Simulation summary

compound; symmetry; case; functional; D(E) averaged from about 0.4 eV below to about 0.4 eV above EF [states/eV per atom]
RuW3Ta4; Pmmm; neutral W monovacancy (site 2 of 2), 32 atoms/cell; r²SCAN+rVV10; 0.570
Sn8AgPd2; C2/m; -; GGA-PBEsol; 0.435
CuAgScY; P4mm; neutral Sc monovacancy, 32 atoms/cell; GGA-PBEsol; 0.810
A15 PtMo3; Pm-3n; Zn on the Mo site, 1/24 substitution; HSE; 0.702